First-principles data

formula  space group  theory  result
tetragonal Sr2ZnN2  I4/mmm, #139  HSE06 hybrid DFT  calculated minimum direct band gap 1.69 eV
corundum-type Mg4Ta2O9  P-3c1  r2SCAN meta-GGA  net magnetic moment μ 0.0 μ_B/atom